First-principles data

[HSE06 hybrid DFT] Lu2Hf3N6 [C2/m]: theoretical minimum direct band gap = 2.01 eV, bandgap calculated with spin–orbit coupling (SOC) = 1.36 eV
[r2SCAN meta-GGA] ordered Ge0.5Si0.5 [P-6m2, no. 187]: net magnetization = 0.00 μB per atom
[r2SCAN meta-GGA] Ti7O13 [C2/m], (010) surface: specific surface energy = 0.83 J/m2
[r2SCAN+rVV10] Ba2MgTe3 [Pnma, no. 62]: ΔE_f = -1.76 eV/atom
[r2SCAN meta-GGA] Rb2ZnSiTe4 [I-42m, no. 121]: theoretical energy gap = 1.44 eV
[r2SCAN meta-GGA] TiPt5Si [P4/mmm, no. 123]: density = 16.40 g cm⁻³, energy above the lowest-energy combination of other phases = -30 meV/atom, cohesive energy = 6.28 eV/atom, DOS(E_F) = 0.20 per eV per atom
[r2SCAN meta-GGA] MoGeSi [P4/mmm]: net magnetization = 0.00 μB per atom
[SCAN] Mg7Be16N15 [C2/m, no. 12]: V/N = 7.5 Å³/atom
[r2SCAN+rVV10, without spin-orbit coupling, averaged at 300 K, over all directions] Cs2AgNbS4 [Fddd, no. 70]: average hole effective mass = 2.14 m0
[r2SCAN+U] PbV2O7 [Pa-3, no. 205]: V/N = 18.0 Å³/atom
[vdW-DF-cx] BaPb2O3 [P-3, no. 147]: density = 6.90 g cm⁻³, energy above the lowest-energy combination of other phases = 52 meV/atom
[r2SCAN meta-GGA] SrLaPrCo2ThO8(101) slab [P4mm, no. 99]: specific surface energy = 0.99 J/m2
[r2SCAN meta-GGA] Pb2Sc5Hf2N6 [P63/mmc, no. 194]: ΔE_f = -1.70 eV/atom
[r2SCANh] RbAgGaAlS4 [C2/c, no. 15]: theoretical energy gap = 2.95 eV
[r2SCAN meta-GGA] Zr5In12Sn3 [I4/m]: ΔE_f = -0.32 eV/atom
[r2SCAN+rVV10] TiSeS(11-20) slab [P63mc, no. 186]: specific surface energy = 0.94 J/m2
[r2SCAN meta-GGA] CoAl [Imma]: density = 5.90 g cm⁻³, energy above the lowest-energy combination of other phases = 134 meV/atom, cohesive energy = 4.56 eV/atom, DOS(E_F) = 0.28 per eV per atom; vs experimental value: CoAl (B2, Pm-3m): density 6.14 g/cm³ (from lattice parameters)
[r2SCAN meta-GGA] NaTl [P4/mmm, no. 123]: incompressibility = 21 GPa
[r2SCAN meta-GGA] cubic AlSb: modulus of rigidity (G) = 33 GPa, elastic modulus (E) = 82 GPa; vs experimental value: shear modulus 31.1 GPa (zincblende, isotropic polycrystal average), Young's modulus 83 GPa (polycrystal, 298 K)
[r2SCAN meta-GGA] Ti5C4Bi [P63/mmc, no. 194]: incompressibility = 171 GPa
[r2SCAN meta-GGA] Hf3O [R-3c], (01-12) surface: work function = 3.75 eV
[RPA, on RPBE's structures] Ti2BiN(001) slab [Pmmn, no. 59], sites: 1: E_ads(H) from the RPA = 0.56 eV
[r2SCAN+U] RbBaBiF6 [P3, no. 143]: V/N = 17.2 Å³/atom
[a learned potential, on slabs that it relaxed and DFT didn't] Zr3Sn2B4 [P-3m1, no. 164]: average surface energy of the equilibrium crystal shape from slabs relaxed with a machine-learned potential rather than DFT = 1.36 J/m2, relative area of the predominant {hkl} family on the equilibrium crystal shape (ECS), from MLIP-optimized slabs without DFT reoptimization = 57 %, equilibrium morphology flatness from MLFF-optimised slabs without DFT re-optimisation = 2.9, equilibrium morphology elongation (slabs optimised with an ML potential, not with DFT) = 1, equilibrium morphology sphericity (slabs optimised by ML potential, not by DFT) = 0.77